Simulation summary

Within GGA-PBEsol, Li$_2$TlRhO$_4$ [P2/m, no. 10] (remark: without LO-TO splitting) is found to have a highest optical phonon frequency at Γ of 485 cm⁻¹. Pd$_2$B [Pnnm, no. 58] (+1% [001] uniaxial strain) was studied in PET-OMat-S (machine-learned potential), where its frequency of the lowest Γ-point optical mode (negative values denote imaginary frequencies) equals 72.03 cm⁻¹. Sr$_2$Cd$_3$O$_5$ [Immm, no. 71] was studied in GGA-PBEsol, where its density equals 6.544 g/cm^3, its mean NN distance equals 2.267 Å, its length of lattice vector a equals 3.359 Å, its b equals 4.483 Å, its unit-cell parameter c equals 19.97 Å and its average first-shell bond length around the Cd site equals 2.229 Å. Ta2Pt [I4/mmm] was studied in PET-OMat-S (machine-learned potential), where its E$_f$ equals -0.44 eV atom⁻¹. Mg$_2$LaNbO$_6$ [I4/m, no. 87] was studied in r²SCAN+rVV10, where its volume per atom equals 13.8 Å³/atom. Mg$_2$CdZnTe$_4$ [Cm, no. 8] was studied in r²SCAN, where its hole effective mass (harmonic mean over directions) equals 0.449 mₑ, its maximum phonon frequency at Γ (simulation cell) equals 266.2 cm⁻¹ and its mixing enthalpy with respect to Cm Cd$_3$ZnTe$_4$ and Cm Mg$_3$ZnTe$_4$ equals 1.116 meV per atom. Within GGA-PBEsol, MoSi [P2$_1$3, no. 198] (in the VSi lattice) is found to have an average DOS within approximately ±0.2 eV of the Fermi level of 0.607 states/eV per atom. Ni2In-type dimagnesium silicide was studied in LDA (VWN)+SOC, where its average DOS within approximately ±0.2 eV of the Fermi level equals 0.417 states/eV per atom.